Simulation summary

In2Ga2Al3As7 (Cm), neutral V_As (site 2 of 7), supercell size: 56 atoms, reference: pure elements
functional: DFT (PBEsol)
remark: doubtful
E_form: 2.00 eV